Calculated properties

MACE-MPA-0 (machine-learned potential) predicts that ordered InAl0.75Ga0.25O3 [#146] has a shear modulus (Hill average) of 82.73 GPa, a Young's modulus (Hill average) of 215.7 GPa, a highest zone-centre vibration of the computed cell of 654.7 cm⁻¹, a Poisson's ratio (Hill average) of 0.304, a longitudinal speed of sound in a polycrystal of 6.969 km/s and a transverse speed of sound in a polycrystal of 3.700 km/s.